Simulation summary

Task: estimate the GGA-PBE result for Ba2SrTi3O9 [#65] (-1.2% uniaxial strain along [010]).
Answer: maximum first-shell Ba–neighbour separation r_max 2.846 Å and average transverse strain 0.283 %

Q: What does GGA-PBEsol give for tetragonal perovskite BaTiO3 (-2% biaxial strain in the (110) plane) (remark: doubtful)?
A: The maximum first-shell Ba–neighbour separation r_max is 2.839 Å.

Q: What does r2SCAN meta-GGA give for Ba3Ti2SnO9 [#65]?
A: The maximum first-shell Ba–neighbour separation r_max is 2.901 Å.

Q: What does GGA-PBE give for Ba3Cd2As4 [#12] (+1% biaxial strain in the (100) plane)?
A: The maximum first-shell Ba–neighbour separation r_max is 4.087 Å and the strain component in the direction normal to (100) is -0.539 %.